compound; space group; case; functional; remark; surface energy [J/m2]
Pd2AuSn4; C2/m; (110) surface, 3.7 Å film; DFT-r2SCAN; -; 0.67
CaHgSn(11-20); P6_3mc; film thickness 9.6 Å; r2SCAN+SOC; doubtful: it includes the strain energy of another functional's geometry; 0.77
CaNbB4(11-20); P6/mmm; film thickness 7.7 Å; DFT-HSE06; doubtful: it includes the strain energy of another functional's geometry; 2.63
AuO(110); P2_1/c; film thickness 7.8 Å; HISS; doubtful: it includes the strain energy of another functional's geometry; 1.35